{"formula": "Mo(110) with one threefold-site O atom per two top-layer Mo atoms (2×1 periodicity)", "case": "surface Mo atom (bonded to O and 10 Mo, and to C and Ru of the adsorbate; 1.2 Å below the adsorbate-free surface's top heavy atom; one of 2 alike) beside reacted tricarbonyl(1,3-cyclohexadiene)ruthenium (split into C8H8O2Ru (on Mo and O) and CO (on Mo)), coverage 0.89 × 10¹⁴ cm⁻²", "xc": "r2SCAN ΔSCF on r2SCAN+rVV10 geometries", "remark": "its lab check passed, but had no case like this; other products may be lower", "Mo 3d5/2 XPS peak position on a Fermi-referenced binding-energy scale calibrated with one measured line [eV]": 227.81, "molybdenum 3d5/2 core-electron binding energy shift (ΔCEBE) from the same level in the substrate [eV]": -0.08, "initial-state Mo 3d5/2 chemical shift referenced to the substrate signal [eV]": -0.07, "final-state relaxation term in BE(Mo 3d5/2) − BE(substrate Mo 3d5/2) [eV]": -0.01}